At the PBEsol level, TaIrCu4 [F-43m] shows a computed electronic band gap of 0.00 eV.

According to WC, Zn2AlGaP2O2 [Pc] has a computed electronic band gap of 1.11 eV.

At the LDA level, IrPt3Si8 [Pm-3m] shows a computed electronic band gap of 0.00 eV.

According to N12-SX, tetragonal HgZnSe2 [P-4m2] (P = 4.5 GPa) has a computed electronic band gap of 1.05 eV.

At the HSE06 level, orthorhombic SnPb3STe3 [Pmm2] shows a computed electronic band gap of 0.46 eV.

According to TASK, rhombohedral RbLi2YCl6 [R-3] has a computed electronic band gap of 6.98 eV.

At the HSE06 level, cubic Cs2OsZnC6N6 [Fm-3m] shows a computed electronic band gap of 5.43 eV.

At the LDA (VWN) level, hexagonal CaCu3B [P-6m2] shows a computed electronic band gap of 0.00 eV.

According to PBEsol, trigonal Hf4Al2CN [P-3m1] has a computed electronic band gap of 0.00 eV.

According to LDA, CsKNa2Te2 [P4mm] (+1.2% biaxial strain in the (110) plane) has a computed electronic band gap of 1.60 eV.

At the mBEEF level, tetragonal Ba4SbTe2Cl [I4/mmm] shows a computed electronic band gap of 1.24 eV.

According to vdW-DF-C09, trigonal HfNi2P2 [P-3m1] has a computed electronic band gap of 0.00 eV.

At the PBEsol level, HfO2 [P42/nmc] (+3% biaxial strain in the (110) plane) shows a computed electronic band gap of 4.52 eV. As measured, unstrained HfO2 (monoclinic, P21/c) has a band gap of 5.8 eV.

At the HSE03+SOC level, orthorhombic Zr4N3O [Cmmm] shows a computed electronic band gap of 0.00 eV.

At the HSE06@PBE level, tetragonal silicon diselenide (SiSe2) [I-42d] shows a computed electronic band gap of 3.19 eV. In experiments on SiSe2 (phase not stated), the band gap is 2.4 eV.

According to DD-PBE0, trigonal InGa2P3 [P3m1] (+1.6% equibiaxial strain in (0001)) has a computed electronic band gap of 1.37 eV.

At the optB86b-vdW level, rhombohedral BaSrPdZn [R3m] shows a computed electronic band gap of 0.00 eV.

According to HSE06, monoclinic In3GaP3As [Cm] (same cell size and shape as In3GaP3Sb) has a computed electronic band gap of 0.80 eV.

At the LDA level, In5AsSb4 [R3m] shows a computed electronic band gap of 0.00 eV.

At the optB88-vdW level, orthorhombic Ga6PNSb4 [C222] shows a computed electronic band gap of 0.00 eV.

At the vdW-DF-C09 level, orthorhombic CoNi2RhAl4 [Pmmm] shows a computed electronic band gap of 0.00 eV.

At the HSE06 level, stannite copper cadmium tin selenide (+4.5% [001] uniaxial strain) shows a computed electronic band gap of 0.68 eV. In experiments on unstrained Cu2CdSnSe4 (tetragonal, I-42m), the band gap is 0.96 eV.

According to HSEsol+SOC, BaIrNiAs2 [I-4m2] has a computed electronic band gap of 0.00 eV.

According to r2SCAN, NaLi2Ac3Sb3H3 [R3] has a computed electronic band gap of 1.49 eV.